DFT results

We ran HSE06 on r2SCAN geometries on interstitial H (charge 0; as H on metal; nearest metals Zn at 1.8 Å, Ga at 2.8 Å, Zn at 2.9 Å, Zn at 3.0 Å and Zn at 3.2 Å) in amorphous In-Ga-Zn oxide (In:Ga:Zn = 1:3:6) (remark: not checked against measurements; a learned potential made the glass; the structure isn't a minimum in HSE06; this form is never the stable one in HSE06) and found that its standard deviation of the whole ESR pattern from In, Ga and H hyperfine splittings is 21.5 mT, its standard deviation of the whole ESR pattern from In, Ga and H hyperfine splittings (without the nucleus that adds most) is 1.0 mT and its participation ratio of the spin (as a share of a cell of about 150 atoms) is 0.024.
We ran scalar-relativistic r2SCAN on an isolated pair of neutral Br and In atoms (lowest electronic state found, spin-unrestricted) and found that its net number of unpaired spins (0.3 Å apart) is 2, its net number of unpaired spins (0.35 Å apart) is 0.00, its net number of unpaired spins (0.4 Å apart) is 2, its net number of unpaired spins (0.45 Å apart) is 2, its net number of unpaired spins (0.6 Å apart) is 2 and its net number of unpaired spins (0.7 Å apart) is 0.00.
When the reaction C4H12NSi* + H2 → C4H13NSi + H* at a full inhibitor layer of bis(dimethylamino)dimethylsilane (bound by SiMe2(NMe2)2 + H* → SiC4H12N* + C2H7N; 2.0 per nm²) on β-Si3N4(0001) surface with OH and NH densities of 6.0 and 6.0 nm⁻², respectively (1.50 nm² supercell, gas pressure 10 Pa) is calculated with transition-state theory on HSE06-D3(BJ)//r2SCAN+rVV10 (remark: r2SCAN+rVV10 missed its lab check on layers' densities and losses; the slab has a lower form), the Arrhenius activation energy of the reaction from the adsorbed state (250 °C) is 2.56 eV, the log10 of the rate constant of the reaction from the adsorbed state in s⁻¹ (250 °C) is -15.9, the log10 of the reverse rate constant in s⁻¹ (250 °C) is -2.2, the Arrhenius activation energy of desorption of the gaseous product (250 °C) is 0.51 eV, the log10 of the rate constant of desorption of the gaseous product in s⁻¹ (250 °C) is 11.8 and the log10 of the reaction probability per collision (250 °C) is -27.2.
When gaseous GeCl3⁺ (singlet, cation of: trichlorogermyl radical) is calculated with ωB97X-D3(BJ), the harmonic wavenumber (mode 1 of 6 in ascending order) is 147 cm-1, the harmonic wavenumber (mode 2 of 6 in ascending order) is 147 cm-1, the harmonic wavenumber (mode 3 of 6 in ascending order) is 156 cm-1, the harmonic wavenumber (mode 4 of 6 in ascending order) is 449 cm-1, the harmonic wavenumber (mode 5 of 6 in ascending order) is 565 cm-1 and the harmonic wavenumber (mode 6 of 6 in ascending order) is 565 cm-1.
When an In atom (bonded to 5 O and 1 H; to 6 O without the defect; 2.19 Å from the defect) at an O vacancy holding one H (charge -1; as H on metal; the missing O was bonded to 2 In and 1 Ga; nearest metals Ga at 1.8 Å, In at 2.2 Å, In at 2.5 Å, Ga at 3.2 Å and In at 3.5 Å) in amorphous InGaZnO4 of low density (5.24 g/cm³) is calculated with HSE06 on r2SCAN geometries (remark: such values missed their lab check, which had only other elements; a learned potential made the glass; metals trap two of the electrons, and in HSE06 such forms are almost never as stable as charge +1; includes a lasting rearrangement of the glass), the quadrupole coupling C_Q of ¹¹⁵In is -173 MHz.
When the formation of CHCHCHC* and CH* from CHCHCHCCH* on CoSi(100) is calculated with non-spin-polarized r2SCAN+rVV10//rev-vdW-DF2 in VASP (remark: the same calculation in rev-vdW-DF2 missed its lab check; these minima needn't be the lowest), the forward barrier from the local minimum just before the transition state is 1.287 eV and the reverse barrier from the local minimum just after the transition state is 1.009 eV.
When V_O near the a-HfO2/a-In3GaZn2O8 interface (0.1 Å into the amorphous HfO2 from interface 1, total charge +1, reaction: H in the O vacancy → the vacancy + H on a nearby anion) is calculated with DFT-HSE06 (remark: one path at one site in one model; not checked against measurements), the forward barrier is 1.36 eV.
We ran r2SCAN+rVV10 on a C atom (bonded to 2 O, and to Ni of the surface) of intact adsorbed CO2 on bare NiAl(110) (coverage 1.08 per nm²) (remark: at best metastable, as a reacted form is lower) and found that its bond length C-O is 1.30 Å, its bond length C-Ni (to the surface) is 1.89 Å and its height above the adsorbate-free surface's top heavy atom is 1.3 Å.
When a Hf atom (in C6H18HfN3; bonded to 3 N, and to 3 O of the surface) of the adsorbed product of the step O-H* + Hf(NMe2)4 → O-Hf(NMe2)3* + HNMe2 on hydroxylated MgO(111), with 13.1 bridging OH per nm² (coverage 1.09 per nm²) is calculated with PBEsol ΔSCF on r2SCAN+rVV10 geometries (remark: its lab check passed, but had no case like this; its calibration, in a metal, may not carry over; the product may have lower forms; less sure for a transition metal in a compound), the core-level Hf 4f7/2 binding energy (from the vacuum level of the adsorbate-free surface, calibrated to one measured line) is 17.82 eV.
We ran CCSD(T)//ωB97X-D3(BJ) on the gas-phase formation of Ru(SiH3)Cl(CO)3 and HCl from RuCl2(CO)3 and SiH4 by silylation (remark: not checked against measurements; its basis overbinds saddles with such heavy atoms, so the barrier is probably too low) and found that its activation enthalpy at 298 K (from separated reactants, singlet path) is -6.6 kJ/mol.
We ran r2SCAN+rVV10 on the band of the Si-Cl stretch of Cl bonded to Si (mixed with the motion of the slab's own bonds; the lower in wavenumber of 2 such; 7 modes per cell) on Cl–Si(100)(2×1) with one Si–Cl bond per dimer atom (in-plane cell area of 1.2 nm²) and found that its harmonic wavenumber of the band's lowest mode is 529 cm-1 and its harmonic wavenumber of the band's highest mode is 553 cm-1.
We ran DFT-r2SCAN on He_i at the I2 fault lying in the (0001) plane in hexagonal CdS (space group P6_3mc) (q = 0) (remark: not checked against measurements) and found that its segregation energy (on the lowest site in the fault, negative if bound) is 0.128 eV and its segregation energy (on the lowest site near the fault, negative if bound) is -0.001 eV.
We ran ωB97X-D3(BJ) on gaseous MoH(cyclo[CH2CHCHCHCHCHCH])(OSi(NH2)3)(CO)2 and found that its dipole moment is 2.85 D.
We ran LAK on r2SCAN geometries on an In atom (bonded to 6 O; 3.55 Å from the defect) at an O vacancy (charge +2; the missing O was bonded to 1 In and 2 Ga; nearest metals Ga at 2.1 Å, In at 2.3 Å, Ga at 2.8 Å, In at 3.4 Å and Ga at 3.4 Å) in a-In-Ga-O (cation ratio In:Ga = 3:1) (remark: such values missed their lab check, which had only other elements; a learned potential made the glass; includes a lasting rearrangement of the glass) and found that its quadrupole coupling C_Q of ¹¹⁵In is 193 MHz.
We ran DFT-r2SCAN on an O atom (bonded to 1 In and 3 Zn at 1.95 to 2.25 Å) in amorphous phase of In-Ga-Zn-O with 3:1:2 cation stoichiometry (quenched sample no. 1, free of defects) (remark: such values missed their lab check; a learned potential made the glass) and found that its quadrupole coupling C_Q of ¹⁷O is 1.51 MHz and its field-gradient asymmetry η is 0.89.
We ran r2SCAN+rVV10 on one Cu atom on a substrate-free 1H-MoTe2 single layer with an isolated Te vacancy in the upper atomic plane of Te (remark: this method missed its lab check; the highest hop lies on one face, not in the crossing) and found that its energy relative to the free atom (at the transition state for passing through) is -1.64 eV, its energy relative to bulk Cu (at the transition state for passing through) is 2.50 eV and its energy relative to an adatom on the pristine sheet (at the transition state for passing through) is 0.12 eV.
We ran harmonic transition-state theory on r2SCAN+rVV10//rev-vdW-DF2 on the reaction MoH2Cp2* → MoHCp2* + H* on Mo(110) precovered with 11.4 H per nm² (in-plane cell area 1.75 nm²) (remark: the same calculation in rev-vdW-DF2 missed its lab check on clean surfaces' barriers; may be too fast, as any rise to the separated fragments isn't counted) and found that its log10 of the reaction probability per collision from the gas (300 °C, if the layer doesn't block it) is 0.0.
We ran ωB97M-V//ωB97X-D3(BJ) on the gas-phase dissociative ionization e⁻ + InH3(OH2) → InH2(OH2) + H⁺ + 2 e⁻ (remark: not checked against measurements) and found that its thermochemical threshold energy at 0 K is 16.59 eV.
When Co substituting for Si at the (011) twin boundary in C54 TiSi2 (0.88 solute atoms per nm², with a the shortest axis and c the longest) is calculated with RPBE (remark: not checked against measurements), the segregation energy from the same sort of site in bulk TiSi2 (negative if bound) (most stable site) is -0.55 eV.
When HfO2 (Pca2₁) ((001)-oriented film, ε = -2% (biaxial), monodomain, x1 along the long cell axis, x3 along P referenced to fluorite) is calculated with r2SCAN+rVV10 (remark: not checked against measurements), the elastic constant C44 is 104 GPa, the elastic constant C55 is 113 GPa and the elastic constant C66 is 162 GPa.
We ran RPBE-D3//r2SCAN+rVV10 on benzene adsorbed on bare anatase TiO2(101) (molecular adsorbate, areal density 0.86 nm⁻²) and found that its adsorption energy (negative if bound) is -0.61 eV.
We ran DFT-r2SCAN on an In atom (with a share of the trapped electrons; neighbours O at 2.06, 2.24 and 2.29 Å; H at 2.13 Å; nearest metal In at 2.75 Å; 1.7 Å from the defect) at an O vacancy holding one H (charge -1; as H on metal; the missing O was bonded to 3 In; nearest metals In at 1.7 Å, In at 2.1 Å, In at 2.3 Å, Ga at 3.0 Å and Zn at 3.1 Å) in amorphous phase of In-Ga-Zn-O with 4:2:3 cation stoichiometry (remark: not checked against measurements; a learned potential made the glass; it may ionize in a larger cell; metals trap two of the electrons, and in HSE06 such forms are almost never as stable as charge +1; without the cell's charged background, about 0.2 eV higher per unit of positive charge; with the core hole its sign may differ) and found that its initial-state In 1s binding-energy shift (relative to its element's mean in the defect-free film) is 0.18 eV and its initial-state In 1s binding-energy shift (relative to the same atom without the defect) is 0.50 eV.
When gaseous ReO2⁻ (triplet, anion of: rhenium dioxide) is calculated with ωB97X-D3(BJ), the harmonic wavenumber (mode 1 of 3 in ascending order) is 221 cm-1, the harmonic wavenumber (mode 2 of 3 in ascending order) is 934 cm-1 and the harmonic wavenumber (mode 3 of 3 in ascending order) is 1011 cm-1.
When the reaction O-H* + Ru(dmbd)(CO)3 → O-Ru(CO)3(dmbd·H)* (Ru(dmbd)(CO)3 = tricarbonyl(2,3-dimethylbutadiene)ruthenium) on amorphous WO3 with 4.1 OH/nm² (model of the native oxide on W) (A = 1.46 nm² per cell) is calculated with rev-vdW-DF2//r2SCAN+rVV10 (remark: r2SCAN+rVV10 missed its lab check on barriers; a lower path may exist; one patch of a glass that a learned potential made), the activation barrier (from the adsorbed state) is 0.75 eV and the transition-state energy (relative to the separated reactants) is 0.05 eV.